{"formula": "TiAs2S6", "sg": "R3", "case": "+1.5% biaxial strain in the (0001) plane, other dimensions held", "xc": "HSE06+D3", "calculated Eg (direct) [eV]": 2.391, "total energy per atom referenced to zero strain [meV/atom]": 2.295, "direction-averaged in-plane stress σip (positive for tension) [GPa]": 1.297}
{"formula": "trigonal In₃Ga₅Se₅S₃", "sg": "P3m1, #156", "xc": "HISS", "calculated Eg (direct) [eV]": 2.029}